Calculated properties

## OH-terminated m-ZrO₂(-111) (4.5 bridging OH nm⁻²), C atom (bonded to 3 H and C) of intact adsorbed BuOH, adsorption density 0.75 nm⁻²
PBEsol ΔSCF on r2SCAN+rVV10 geometries results
remark: not checked against measurements; a bond of the surface opens
core-level C 1s binding-energy shift (relative to C bonded to 3 H and C in gaseous BuOH): -0.72 eV

## clean cubic TaN(100) in a distorted geometry, Ta atom (bonded to 5 Cl, and to N and 2 Ta of the surface) of intact adsorbed TaCl5, adsorption density 0.65 nm⁻²
PBEsol ΔSCF on r2SCAN+rVV10 geometries results
remark: its lab check passed, but had no case like this; the thin slab distorts; the surface is metastable, as it has a lower form; the slab is probably too thin, so it may be 0.4 eV off; less sure for a transition metal in a compound
Ta 4f7/2 CLS relative to the substrate component: -0.31 eV

## cubic ceria, substitutional hafnium on the cerium site
HSE results
lowest stable charge state: 0.00 e

## F dopant at the O site of amorphous Ga-Zn-O with cation ratio Ga:Zn = 1:2, O site originally coordinated by Ga (1.87 Å) and three Zn (1.99, 2.20 and 2.21 Å)
HSE06 (relaxed in HSE06) results
remark: a learned potential made the glass; not checked against measurements; one site in one model
Fermi level, counted upwards from the conduction band minimum, at which the ion takes two electrons and parts into a neutral O vacancy and a distant ion (charge +1): 0.00 eV

## AlN (aluminum nitride), complex of substitutional calcium on the aluminum site and substitutional lithium on the aluminum site, charge 0, spin 1/2, about C1 symmetry, nucleus: Li with 4 N at 1.87 to 2.04 Å, part of the defect, 2.04 Å from the atom with the most spin
PBEsol on HSE06 geometries results
remark: the sign means little, as η is near 1
quadrupole coupling constant χ(⁷Li): 0.38 MHz

## gaseous SeCl(OEt), name: chloro(ethoxo)selenium
binary-encounter-Bethe (BEB) theory on G0W0 levels//ωB97X-D3(BJ) results
remark: not checked against measurements
energy of the electron-impact ionisation cross-section maximum: 72 eV

## InGaAs2, recoiling As atom, CuAu-ordered zinc blende structure, bonded to 2 Ga and 2 In, 144-atom cell at 0 K, kicked about 3° off [1-1-1], 66° from pointing at a bonded neighbour, on a line that passes 2.3 Å from the As atom 3.7 Å ahead, one trajectory after a recoil of 10.9 eV
r2SCAN molecular dynamics results
distance of the primary knock-on atom (PKA) from its initial position at 61.61 fs: 2.71 Å
distance of the primary knock-on atom (PKA) from its initial position at 94.03 fs: 3.47 Å
distance of the primary knock-on atom (PKA) from its initial position at 135.67 fs: 4.08 Å
distance of the primary knock-on atom (PKA) from its initial position at 203.17 fs: 4.54 Å
distance of the primary knock-on atom (PKA) from its initial position at 300.67 fs: 5.20 Å
distance of the primary knock-on atom (PKA) from its initial position at 450.67 fs: 5.98 Å

## SiO2 on the polar faces of 4H-SiC, added N atom (bonded to 3 Si at 1.77 to 1.78 Å; 0.9 Å into the 4H-SiC from the interface at the C face (000-1) of 4H-SiC) at a C dangling bond (backed by three Si) with N in place of the C (charge 0; 0.9 Å into the 4H-SiC from the interface at the C face (000-1) of 4H-SiC) in a stack
r2SCAN ΔSCF on HSE06 geometries results
remark: atoms' shifts narrowly missed their lab check; one small model of the interface
N 1s XPS peak position in binding energy (4H-SiC VBM at zero, calibrated to one measured peak): 396.41 eV

## reaction of the F⁻ ion with Si(SiH₃)₃-H (a cluster model of Si) in water that breaks the Si-H bond, no added explicit waters, c(etchant) = 1 mol dm⁻³, via an associative pathway
ωB97M-V/SMD//B3LYP-D4 results
remark: this method missed its lab check; no saddle was found, so a constrained structure stands in for it; in ωB97M-V/SMD it lies below a neighboring minimum, so is no barrier from that side; with so few waters the separated reactants lie too high, so the etchant seems too reactive
G(TS2) − G(separated reactants) for the Si–H bond-breaking step at 25 °C: 67.1 kJ/mol

## bare monoclinic HfO₂(-111), reaction N2H4 → NHNH2* + H* (dissociative adsorption), slab area 1.31 nm² per cell
r2SCAN+rVV10 results
TS bond length of the new H-O bond: 1.10 Å
TS bond length of the new N-Hf bond: 2.27 Å
TS bond length of the scissile H-N bond: 1.42 Å

## GaAs (space group F-43m), Sb on As's site at the As core of the Lomer edge dislocation, Burgers vector 1/2⟨110⟩, line along ⟨110⟩, glide plane (001), core structure: 5/7 ring, one defect per 16.0 Å of line
r²SCAN results
remark: this method missed its lab check in Si; the crystal between the cell's cores is strongly sheared
defect–dislocation binding energy at E_F = E_V + 0.24 eV, positive for attraction: 0.41 eV
defect–dislocation binding energy at E_F = E_V + 0.37 eV, positive for attraction: 0.41 eV

## bixbyite In₂O₃(111) hydroxylated to 3.4 bridging OH groups per nm², band of the skeletal bend at Mo bonded to Cl and three O (mixed with the skeletal bend at In bonded to six O; In-O stretch of O bonded to In and Mo; 2 modes per cell) at the reacting site after the step O-H* + MoO2Cl2 → O-MoO2Cl* + HCl, supercell cross-section 1.8 nm²
r2SCAN+rVV10 results
remark: the product may have lower forms
relative weight of the specified vibration in the band: 48 %

## MoSi₂ (molybdenum disilicide) (space group I4/mmm), diffusion of interstitial iron
PBEsol on r2SCAN geometries results
remark: not checked against measurements; may not be converged with the cell's size
dissolution energy of Fe at the rate-limiting saddle point (reference: bulk iron): 5.93 eV

## Ni(111) with its surface lattice biaxially expanded by 3%
RPBE results
work function: 4.8 eV

## OH-covered wurtzite ZnO(0001) with 5.6 bridging OH groups per nm², reaction OH* + AcOH → OAc* + H2O (surface group's replacement), periodic surface cell, 1.08 nm²
r2SCAN+rVV10 results
remark: not checked against measurements; the polar slab has an unscreened field; the product isn't quite the equation's
reaction energy ΔE, separated reactants → separated products: -0.95 eV
E(adsorbed products) − E(separated reactants), before desorption: -2.14 eV
energy of desorption of the gaseous product: 1.19 eV

## bare Rh(111), ordered monolayer of the alkyne C12H5F17 (R-C≡CH → RCC* + ½ H2, R = 1H,1H,2H,2H-perfluorodecyl), 2.68 molecules per nm², 1 per cell
rev-vdW-DF2 results
number of gauche defects in the chains: 0 per cell
⟨N_bonds⟩ (molecule–surface): 6 per molecule
average C(molecule)–Rh(surface) bond distance: 2.17 Å